{"compound": "WMo", "space_group": "Cmmm", "method": "PBEsol + SOC", "plasma energy [eV]": 7.8, "root mean square Fermi speed [×10⁶ m/s]": 0.85, "states of both spins at Fermi level [per eV per atom]": 0.49, "electron phonon coupling lambda": 0.34, "transport electron phonon coupling": 0.32, "phonon energy below which half of the transport coupling lies [meV]": 22}
{"compound": "ZnHgSe2", "space_group": "#8", "method": "r2SCAN+rVV10 and r2SCAN", "strongest infrared line [cm-1]": 145, "strongest infrared line's intensity [km/mol]": 146, "total infrared intensity [km/mol]": 779, "highest polar longitudinal frequency [cm-1]": 233}
{"compound": "cubic cesium manganese fluoride", "method": "r2SCAN+U", "rms displacement along one axis at 298 K (Cs) [Å]": 0.101, "rms displacement along one axis at 298 K (Mn) [Å]": 0.084, "rms displacement along one axis at 298 K (F) [Å]": 0.111}
{"compound": "MoW3Te8", "space_group": "#187", "method": "r2SCAN+rVV10 and r2SCAN", "mean longitudinal polar phonon [meV]": 28}
{"compound": "Mg3LaAs3", "space_group": "#148", "system": "evaluated at temperature T = 600 K", "method": "r2SCAN+rVV10", "median free path (heat carriers) [nm]": 28, "median speed (heat carriers) [km/s]": 2.7, "median lifetime (heat carriers) [ps]": 9.5}
{"compound": "ScMg2Rh3", "space_group": "P-3m1", "method": "r²SCAN", "highest phonon energy [meV]": 42}
{"compound": "TbS2", "space_group": "P21/c", "method": "r2SCAN + SOC", "remark": "The undoped crystal's own electrons and holes change the coefficient by 10 μV/K or more up to 10¹⁸ per cm³ at 600 K and up to 10¹⁹ at 900 K, and the second set's often at heavier doping and lower temperature too. Those values hang on the gap, and on giving electrons and holes the same relaxation time. r2SCAN usually makes a gap too narrow. In the DFT code and without spin-orbit coupling, HSE06 gives these bands a gap of 1.06 eV", "undoped Seebeck coefficient with scattering by density of states (600 K) [μV/K]": -458, "undoped Seebeck coefficient with scattering by density of states (900 K) [μV/K]": -302}
{"compound": "gamma-magnesium orthosilicate", "system": "evaluated at temperature T = 300 K", "method": "r²SCAN", "median free path (heat carriers) [nm]": 61, "median speed (heat carriers) [km/s]": 5.8, "median lifetime (heat carriers) [ps]": 10}
{"compound": "Bi10O24Se3", "space_group": "#5", "method": "r²SCAN", "electron Frohlich coupling": 3.26, "electron polaron binding [meV]": 144, "electron polaron mass [m_e]": 2.0, "mean longitudinal polar phonon [meV]": 42}
{"compound": "AlIn3Sb4", "space_group": "#215", "system": "electrons", "method": "HSE06 + SOC", "Seebeck coefficient at 300 K (doping 1e+18 per cm³) [μV/K]": -120, "Seebeck coefficient at 300 K (doping 1e+19 per cm³) [μV/K]": -43, "Seebeck coefficient at 300 K (doping 1e+20 per cm³) [μV/K]": -61}
{"compound": "BaCr(AsO4)2", "space_group": "C2/m", "system": "at 600 K", "method": "r2SCAN+U", "cubic forces at classical thermal displacements percent of harmonic": 22, "four phonon percent of heat carrying phonons scattering": 27, "tunnelling percent of conductivity": 33}
{"compound": "D019 Fe3Ge", "space_group": "#194", "method": "r²SCAN", "mean on site force constant (Fe) [N/m]": 129, "mean on site force constant (Ge) [N/m]": 142}